| Crystal | System | Method | Remark | Net spin on the atom (in its Voronoi cell) [electrons] |
|---|---|---|---|---|
| monoclinic HfO₂ | Ir atom occupying a Hf lattice site, charge -2, spin 1/2, about C1 symmetry, nucleus: Ir with 4 O at 1.93 to 2.08 Å and 1 Hf at 2.85 Å, part of the defect and with the most spin | r2SCAN on HSE06 geometries | this charge is never the stable one | 0.804 |
| 4H-SiC | F atom occupying a C lattice site adjacent to a vanadium atom occupying a Si lattice site, 4H polytype, charge +1, spin 3/2, on the hexagonal site of C and the quasi-cubic site of Si, about C1 symmetry, nucleus: Si with 4 C at 1.87 to 1.89 Å, 5.31 Å from the atom with the most spin | r2SCAN on HSE06 geometries | this charge is never the stable one; a state with opposed spins is lower; the ground state is unsure | 0.026 |